DFT results

compound	symmetry	method	bulk modulus [GPa]
Br5Rb4Tl	I4	PBEsol	15
AgCl6IrRb2	I4/m	r2SCAN	35